Computed values

crystal; space group; system; theory; result
Li2RaGeSe4; #121; (100) surface plane, 7.0 Å thick layer; HSE06 hybrid DFT; ionization energy 6.36 eV
MgC2; -; (110) film, ~14 Å thick; DFT (PBEsol); "cell length a 4.909 Å; b 5.546 Å; average nearest-neighbor distance 1.552 Å; distance between the outermost atomic planes 12.36 Å"